DFT (PBEsol) gives hexagonal Ag₂O a mass per unit volume of 9.364 g/cm3, an average nearest-neighbor distance ⟨dNN⟩ of 2.296 Å, a lattice parameter along the a axis of 3.089 Å, a cell parameter along the c axis of 4.974 Å and an Ag-site bond length averaged over the 3 nearest neighbours of 2.296 Å. Experimentally, Ag2O (P-3m1) has a = 3.072, c = 4.941 Å (CdI2 type (C6), high-pressure phase). Experimentally, Ag2O (cubic, Pn-3m) has a density of 7.14 g/cm³ (289.65 K).